Simulation summary

CsGeF3 [P21/m]; mBJ (remark: doubtful); hole effective mass mh* harmonically averaged over directions 2.124 m_e
AlB2N3 [I-4m2], -0.5% biaxial strain in the (001) plane; DFT (PBEsol); minimum optical phonon frequency ω_min at the Γ point (imaginary modes negative) 328.7 cm⁻¹; orientation-averaged phonon thermal conductivity at 300 K 201.9 W/(m·K); 300 K lattice thermal conductivity (LTC) transverse to the c axis 233.1 W/(m·K); average κL at 300 K (isotopically pure) 216.3 W/(m·K)
SiGe [P-4m2]; DFT (PBEsol); volume 21.3 A^3/atom
FeSi-type PtAl, biaxial ε∥ = +1.6%, (111) plane; DFT (PBEsol); mean density of states in a window of roughly ±0.2 eV centred on EF 0.211 states/eV per atom; strain energy per atom 6.929 meV atom⁻¹; mean in-plane stress (negative in compression) 4.638 GPa
RbSc2Br7 [Cmmm]; DFT (PBEsol) (remark: without LO-TO splitting); highest phonon wavenumber at q = 0 (without LO–TO splitting) 215 cm⁻¹
In2B4N3P3 [C222]; PET-OMAD-S (machine-learned potential); volume 11.8 A^3/atom
ZrTaSnS6 [P3m1]; rVV10; volume 22.2 A^3/atom
TiAu4 [I4/m]; r2SCAN meta-GGA; lattice parameter along the a axis 6.551 Å; c 3.951 Å; D_calc 16.36 g/cm3; mean NN distance 2.805 Å; Ti–neighbour distance averaged over the 12 closest atoms 2.866 Å; vs expt.: a = 6.485 Å (NiMo4 type)